DFT results

1. a-InGaO (In:Ga = 3:1), O atom (of a hydroxyl; neighbours In at 2.19 Å (which has 5 O), In at 2.21 Å (6 O); H at 0.972 Å; 0.97 Å from the defect) at interstitial H (charge +1; as a hydroxyl; nearest metals In at 2.4 Å, In at 2.6 Å, Ga at 2.8 Å, In at 2.8 Å and In at 3.0 Å): r²SCAN with a full core hole (remark: such values missed their lab check; a learned potential made the glass; includes a lasting rearrangement of the glass) oxygen K-edge absorption threshold shift ΔE relative to the same atom in the absence of the defect 2.10 eV, O K-edge XAS centroid shift vs. the same atom in the defect-free structure 0.75 eV
2. a-InZnO (In:Zn = 1:2), O atom (of a hydroxyl; neighbours Zn at 2.07 Å (which has 4 O), In at 2.16 Å (5 O), In at 2.20 Å (6 O); H at 0.966 Å; 0.97 Å from the defect) at interstitial H (charge +1; as a hydroxyl; nearest metals Zn at 2.5 Å, Zn at 2.6 Å, In at 2.6 Å, In at 2.6 Å and Zn at 2.8 Å): r²SCAN with a full core hole (remark: such values missed their lab check; a learned potential made the glass) oxygen K-edge absorption threshold shift ΔE relative to the same atom in the absence of the defect 1.11 eV, O K-edge XAS centroid shift vs. the same atom in the defect-free structure 0.94 eV
3. a-InGaZnO4 (low density, 4.75 g/cc), O atom (neighbours Zn at 1.91 Å (which has 4 O), In at 2.07 Å (4 O), In at 2.20 Å (5 O); 2.87 Å from the defect) at an O vacancy (charge 0; the missing O was bonded to 3 In; nearest metals In at 1.8 Å, In at 1.9 Å, In at 2.3 Å, Ga at 3.2 Å and Zn at 3.6 Å): r²SCAN with a full core hole (remark: such values missed their lab check; a learned potential made the glass) oxygen K-edge absorption threshold shift ΔE relative to the same atom in the absence of the defect -0.66 eV, O K-edge XAS centroid shift vs. the same atom in the defect-free structure 0.01 eV
4. a-InGaO (In:Ga = 1:2), O atom (neighbours Ga at 1.82 Å (which has 4 O), In at 2.11 Å (6 O), In at 2.14 Å (6 O); 3.88 Å from the defect) at an O vacancy (charge 0; the missing O was bonded to 1 In and 2 Ga; nearest metals Ga at 1.6 Å, Ga at 1.8 Å, In at 2.2 Å, Ga at 3.2 Å and Ga at 3.5 Å): r²SCAN with a full core hole (remark: such values missed their lab check; a learned potential made the glass) oxygen K-edge absorption threshold shift ΔE relative to the same atom in the absence of the defect -0.44 eV, O K-edge XAS centroid shift vs. the same atom in the defect-free structure -0.18 eV